Calculations on a carbon dopant on a nitrogen site (site 1 of 2) in Y$_{5}$ZrN$_{6}$ in C2/m (1 out of 18) with optPBE-vdW yield a N(E) within ~0.4 eV of E$_{F}$ of 0.110 states/eV per atom. Calculations on an aluminum dopant on a zinc site (site 2 of 4) in CdHg$_{3}$Zn$_{4}$S$_{8}$ in P3m1 (1 out of 12) with DFT-LDA (remark: doubtful: it includes the strain energy of another functional's geometry) yield an energy of substitution of 0.3 eV. With r2SCAN meta-GGA, we obtain for In4AlSb5 in I-4 an a-axis length of 10.23 angstrom and a c lattice constant of 6.477 angstrom. Calculations on SrAlSiH (11$\bar{2}$0) in P3m1 (12.6 Å thick layer) with HSE06 hybrid DFT yield a surface energy of 1.0 J/m^2. With HSE06 hybrid DFT, we obtain for Ag$_{2}$CdGeS$_{4}$ in I$\bar{4}$ a mass per unit volume of 4.714 g/cm3, a mean NN distance of 2.355 angstrom, an a-axis length of 5.813 angstrom, a c lattice constant of 11.03 angstrom and a mean bond length at the S site for 4-fold coordination of 2.483 angstrom. As measured, Ag2CdGeS4 (orthorhombic) has a density of 4.827 g/cm³ (calculated from X-ray cell). With PET-OMat-S (machine-learned potential), we obtain for Pd$_{2}$AuSn$_{4}$ in R$\bar{3}$m a shear modulus (VRH average) of 20.53 GPa, a Hill-averaged Young's modulus of 56.62 GPa, an elastic modulus C$_{11}$ of 99.09 GPa, an elastic modulus C$_{12}$ of 75.23 GPa, an elastic modulus C$_{13}$ of 54.22 GPa and an elastic modulus C$_{33}$ of 136.1 GPa. Calculations on a neutral Co vacancy in B2 ZrCo in Pm-3m (32-atom cell, Zr-rich) with DFT (PBEsol) (remark: not the ground state) yield an energy of formation of 0.3 eV. With vdW-DF3-opt2, we obtain for InGa2N2As in Imm2 a V/N of 16 A^3/atom. With vdW-DF2, we obtain for the (110) surface of La2Ti2O7 in C2/m (17.3 Å film) an electron affinity of 2.8 eV. Calculations on ZrTi$_{5}$ (10$\bar{1}$0) in P$\bar{6}$2m (17.7 Å thick layer) with r2SCAN+rVV10 yield a calculated E$_{gap}$ of 0.0 eV. Calculations on a strontium dopant on an yttrium site (next to 1 Ni and 6 Pt) in Y$_{3}$Pt$_{2}$Ni in P2$_{1}$/m (1 out of 12) with r2SCAN+SOC (remark: doubtful: it includes the strain energy of another functional's geometry) yield an energy of substitution of 1.3 eV. Calculations on a neutral copper-on-scandium antisite (9-fold site) in Sc$_{2}$Cu$_{2}$Si$_{3}$ in P2$_{1}$/m (28 atoms per supercell) with DFT (PBEsol) yield a N(E) within ~0.4 eV of E$_{F}$ of 0.267 states/eV per atom. Calculations on a neutral platinum vacancy defect (site 2 of 4) in Hf$_{2}$Pt$_{9}$Sb in P4/mmm (24-atom cell, chemical potentials of the pure elements) with HSE06 hybrid DFT (remark: doubtful: it includes the strain energy of another functional's geometry) yield an energy of formation of 2.4 eV. Calculations on YAlSi in I4$_{1}$md with WC yield a calculated E$_{gap}$ of 0.0 eV. Calculations on a neutral Se-on-S antisite in Mg3CdS2Se2 in Cmm2 (32-atom cell, from the pure elements) with r2SCAN meta-GGA yield an energy of formation of 0.3 eV. With HSE06 hybrid DFT, we obtain for Ag2CdSiS2Se2 in Fmm2 a V/N of 24 A^3/atom. Calculations on Hf$_{3}$Ge$_{2}$ (1 0 1) in P4/mbm (9.7 Å thick layer) with r2SCAN+SOC yield a vacuum work function of 3.8 eV. With r2SCANh, we obtain for a lead dopant on an aluminum site in BeGaAlSe$_{4}$ in I$\bar{4}$ (1 out of 8) a calculated widest band gap in the vicinity of the Fermi level of 0.956 eV and a maximum local spin moment of 0.121 μ_B. Calculations on a neutral Mn vacancy in ZrMnGa5 in P4/mmm (28-atom cell, from the pure elements) with r2SCAN meta-GGA yield an energy of formation of 0.2 eV. With OFR2, we obtain for a neutral scandium vacancy defect (site 1 of 3) in Sc$_{2}$S$_{3}$ in R$\bar{3}$ (30 atoms per supercell) a calculated widest band gap in the vicinity of the Fermi level of 1.488 eV and a calculated HOMO-LUMO energy gap ΔE$_{HL}$ of 0.000 eV. Measurements on undoped Sc2S3 (Fddd) find a band gap of 2.8 eV. Calculations on a manganese dopant on a cobalt site in LaCoC$_{2}$ in Cc (1 out of 8) with BEEF-vdW yield a total spin magnetic moment of the cell of 1.999 μ_B and a maximum local spin moment of 2.018 μ_B. Calculations on the Ti₂PtAgAl₂(112̄0) surface in P6̄m2, no. 187 (t_film = 4.4 Å) with PET-OMat-S (machine-learned potential) yield a surface energy of 1.4 J/m^2. With DFT (PBEsol), we obtain for MnIr$_{3}$ (11$\bar{2}$0) in P$\bar{6}$m2 (6.7 Å thick layer) (remark: doubtful) a mean NN distance of 2.527 angstrom, a separation of the film's two opposite outermost atomic planes of 5.464 angstrom and a minimum interatomic distance of 2.482 angstrom. Calculations on K$_{2}$OsO$_{2}$Cl$_{4}$ (1 0 1) in I4/mmm (5.4 Å thick layer) with DFT (PBEsol) yield an electron affinity of 4.4 eV. With HSE06 hybrid DFT, we obtain for Ga5Sb2AsSe3 in Pmm2 a heat of formation of -0.5 eV atom⁻¹. Calculations on Ag3SbO4 in P-43n with DFT (PBEsol) yield a V/N of 15 A^3/atom. Calculations on Cu$_{3}$Ga$_{8}$Ge$_{4}$ in C2 with PET-OMat-S (machine-learned potential) yield a heat of formation of 0.0 eV atom⁻¹. With HSE06 hybrid DFT, we obtain for the (110) surface of rock-salt GaTe in Fm-3m (4.1 Å film) a N(E) within ~0.2 eV of E$_{F}$ of 0.256 states/eV per atom. Calculations on HfNi$_{2}$Te$_{3}$ (1 1 0) in C2/m (11.2 Å thick layer) with HSE12 (remark: doubtful: it includes the strain energy of another functional's geometry) yield a surface energy of 0.3 J/m^2. With DFT (PBEsol), we obtain for Pb$_{6}$STe$_{5}$ in P$\bar{3}$m1 (remark: without LO-TO splitting) a maximum zone-center phonon frequency (no LO-TO splitting) of 181 cm^-1. Calculations on a (001) film of BaY3Ru (about 13 Å thick (on the ordered crystal's own axes)) with HSE06 hybrid DFT yield a calculated E$_{gap}$ of 0.0 eV. With HSE06 hybrid DFT, we obtain for a neutral silicon vacancy defect (next to 7 Nb, 1 Pt and 1 Si) in Nb$_{2}$PtSi$_{2}$ in C2/m (30-atom cell, chemical potentials of the pure elements) (remark: doubtful: it includes the strain energy of another functional's geometry) an energy of formation of 2.4 eV.